gaseous FeCpEt(CO)2, name: dicarbonyl(cyclopentadienyl)(ethyl)iron
functional: ωB97M-V//ωB97X-D3(BJ)
weight of Fe-centered 3d orbitals in the relaxed anion's excess-electron orbital: 55 %
weight of C-centered 2p orbitals in the relaxed anion's excess-electron orbital: 25 %
weight of C-centered 2s orbitals in the relaxed anion's excess-electron orbital: 11 %
weight of O-centered 2p orbitals in the relaxed anion's excess-electron orbital: 5 %
rms radius of the anion orbital holding the extra electron after geometry relaxation: 1.7 Å